At the RPBE level, the (100) facet of Mn2Sb (dimanganese antimonide) in P4/nmm (t_film = 7.7 Å) (remark: not the ground state) shows a WF of 3.9 eV.